DFT results

Formula & Symmetry & Case & Theory & Result \\
\hline
cubic Y₂PdAg & Fm-3m & compare: mixture & BEEF-vdW & energy of formation ΔE_f at the BEEF-vdW level -0.590 eV/atom; Bayesian error estimate for the energy of formation (BEEF-vdW) 0.114 eV/atom; ensemble spread of the energy of decomposition into competing phases 14 meV/atom; proportion of ensemble members predicting it to be more stable than the competing-phase mixture 5 % \\
YCuS2 & Pnma & compare: structure & BEEF-vdW & energy of formation ΔE_f at the BEEF-vdW level -1.416 eV/atom; Bayesian error estimate for the energy of formation (BEEF-vdW) 0.145 eV/atom; ensemble spread of the energy difference from the lower-energy structure in the trial report 24 meV/atom; ensemble fraction with E < E(lower structure reported in the trial) 66 % \\